First-principles data

At the GGA-PBEsol level, Zr substituting for Al at the Σ5 (310)[001] symmetric tilt grain boundary in θ-CuAl2 (one solute atom per 0.91 nm²) (remark: not checked against measurements) shows a Rice-Wang change in the work of separation per solute atom (negative if embrittling) (solute at its most stable site on either fracture surface) of 0.30 eV.

According to r²SCAN, aluminum segregated at the Rh(111)∥TiN(001) coincidence interface (one solute atom per 1.00 nm², matched at 16:11 surface cells, rotated by 4.3°, TiN strained by 2.4% and -0.8%) (remark: this method missed its lab check; an idealized interface, with no sites tried inside the TiN; the host has moments that may be an artifact) has a Rice-Wang change in the work of separation per solute atom (negative if embrittling) (solute on the TiN fracture surface) of 3.19 eV and a change in the work of separation per area (solute on the TiN fracture surface) of 0.51 J/m².

According to GGA-PBEsol, W_Ru at the Σ5 (210)[001] STGB of CsCl-type RuAl (one solute atom per 1.19 nm²) (remark: not checked against measurements) has a Rice-Wang change in the work of separation per solute atom (negative if embrittling) (solute at its most stable site on either fracture surface) of -0.43 eV.

At the r²SCAN level, interstitial N at the coincidence interface of Si-terminated NiSi2(111) with O-terminated α-quartz SiO2(0001) (one solute atom per 0.88 nm², matched at 7:4 surface cells, rotated by 19.1°, SiO2 strained by 2.4% and 2.4%) (remark: this method missed its lab check; an idealized interface, with no sites tried inside the SiO2; the partner has distorted; may depend strongly on the coverage; the conductor would break within itself first; the bare oxygen-rich face may have a lower form) shows a Rice-Wang change in the work of separation per solute atom (negative if embrittling) (solute on the NiSi2 fracture surface) of 0.27 eV and a change in the work of separation per area (solute on the NiSi2 fracture surface) of 0.05 J/m².

At the r²SCAN level, Nb segregant at the N-terminated Cu(111)/WC-type TaN(0001) coincidence interface (one solute atom per 0.66 nm², matched at 4:3 surface cells, rotated by 30°, TaN strained by -0.6% and -0.6%) (remark: this method missed its lab check; an idealized interface, with no sites tried inside the TaN; may depend strongly on the coverage; the two sides sheared, so it depends on the coverage; the fracture surfaces are metastable) shows a Rice-Wang change in the work of separation per solute atom (negative if embrittling) (solute on the TaN fracture surface) of -0.92 eV and a change in the work of separation per area (solute on the TaN fracture surface) of -0.22 J/m².

At the r²SCAN level, interstitial F at the coincidence interface of Si-terminated CoSi2(111) with Ru(0001) (one solute atom per 0.86 nm², matched at 7:13 surface cells, rotated by 5.2°, Ru strained by 2% and 2%) (remark: this method missed its lab check; an idealized interface, with no sites tried inside the Ru; the conductor would break within itself first) shows a Rice-Wang change in the work of separation per solute atom (negative if embrittling) (solute on the CoSi2 fracture surface) of -2.74 eV and a change in the work of separation per area (solute on the CoSi2 fracture surface) of -0.51 J/m².

At the r²SCAN level, W at the Ir(111)/α-Al2O3(0001) coincidence interface with Al-terminated α-Al2O3 (one solute atom per 0.77 nm², matched at 3:1 surface cells, rotated by 30°, Al2O3 strained by -1.1% and -1.1%) (remark: this method missed its lab check; an idealized interface, with no sites tried inside the Al2O3; the cell's two interfaces act on each other across the thin layer) shows a Rice-Wang change in the work of separation per solute atom (negative if embrittling) (solute on the Ir fracture surface) of 0.04 eV and a change in the work of separation per area (solute on the Ir fracture surface) of 0.01 J/m².

At the GGA-PBEsol level, Ta at a Si site of the [001] Σ5 (310) symmetric tilt grain boundary in C1 (CaF2-type) NiSi2 (one solute atom per 0.92 nm²) (remark: not checked against measurements; may depend strongly on the coverage; the fracture surfaces are metastable; the cut leaves faces that lie above the crystal's plain ones) shows a Rice-Wang change in the work of separation per solute atom (negative if embrittling) (solute at its most stable site on either fracture surface) of 0.85 eV.

According to GGA-PBEsol, N at the coincidence interface of Ir(111) with β-Si3N4(0001) (one solute atom per 1.60 nm², matched at 25:3 surface cells, rotated by 30°, Si3N4 strained by 3.2% and 3.2%) (remark: the same calculation in r2SCAN missed its lab check; an idealized interface, with no sites tried inside the Si3N4; may include a gain of the host's own; the fracture surfaces are metastable; includes a transfer of charge that parted faces wouldn't have) has a Rice-Wang change in the work of separation per solute atom (negative if embrittling) (solute on the Si3N4 fracture surface) of 1.24 eV.

According to RPBE, Ta at the W(001)/TiN(001) coincidence interface (one solute atom per 0.80 nm², matched at 8:9 surface cells, rotated by 45°, TiN strained by -0.2% and -0.2%) (remark: the same calculation in r2SCAN missed its lab check; an idealized interface, with no sites tried inside the TiN) has a Rice-Wang change in the work of separation per solute atom (negative if embrittling) (solute on the TiN fracture surface) of 4.61 eV.

According to GGA-PBEsol, Ti segregant at the N-terminated Ir(111)/WC-type TaN(0001) coincidence interface (one solute atom per 1.02 nm², matched at 16:13 surface cells, rotated by 13.9°, TaN strained by 2.7% and 2.7%) (remark: the same calculation in r2SCAN missed its lab check; an idealized interface, with no sites tried inside the TaN; the fracture surfaces are metastable) has a Rice-Wang change in the work of separation per solute atom (negative if embrittling) (solute on the TaN fracture surface) of 0.30 eV.

At the GGA-PBEsol level, S at the coincidence-site interface formed by Ir(111) and wurtzite-type AlN(000-1) with N termination (one solute atom per 0.77 nm², matched at 4:3 surface cells, rotated by 30°, AlN strained by 1% and 1%) (remark: the same calculation in r2SCAN missed its lab check; an idealized interface, with no sites tried inside the AlN; the fracture surfaces are metastable; includes a transfer of charge that parted faces wouldn't have) shows a Rice-Wang change in the work of separation per solute atom (negative if embrittling) (solute on the AlN fracture surface) of -2.19 eV.

According to GGA-PBEsol, substitutional Mo on the Al site at the Al3Sc(111)/Ru(0001) coincidence interface (one solute atom per 0.87 nm², matched at 3:13 surface cells, rotated by 16.1°, Ru strained by 2.7% and 2.7%) (remark: the same calculation in r2SCAN missed its lab check; an idealized interface, with no sites tried inside the Ru; the conductor would break within itself first) has a Rice-Wang change in the work of separation per solute atom (negative if embrittling) (solute on the Al3Sc fracture surface) of 0.29 eV.

At the GGA-PBEsol level, interfacial Ca at coincident Cu(111)/Ru(0001) (one solute atom per 0.72 nm², matched at 13:12 surface cells, rotated by 16.1°, Ru strained by -2.7% and -2.7%) (remark: the same calculation in r2SCAN missed its lab check; an idealized interface, with no sites tried inside the Ru; the conductor would break within itself first) shows a Rice-Wang change in the work of separation per solute atom (negative if embrittling) (solute on the Cu fracture surface) of -1.88 eV.

According to RPBE, chromium impurity at the CSL Σ5 (310)[001] symmetric tilt boundary in fcc copper (one solute atom per 0.81 nm²) (remark: only its sign in r2SCAN was checked against measurements) has a Rice-Wang change in the work of separation per solute atom (negative if embrittling) (solute at its most stable site on either fracture surface) of 0.59 eV.

At the r²SCAN level, Ti on the Hf sublattice at the (110) twin boundary of monoclinic HfO2 (charge 0, one solute atom per 1.15 nm²) (remark: not checked against measurements; the cut leaves faces that lie above the crystal's plain ones) shows a Rice-Wang change in the work of separation per solute atom (negative if embrittling) (solute at its most stable site on either fracture surface) of -0.47 eV, a change in the work of separation per area (solute at its most stable site on either fracture surface) of -0.07 J/m² and a free-surface segregation energy from a substitutional site in bulk HfO2 (negative if bound) (solute at its most stable site on either fracture surface) of -0.83 eV.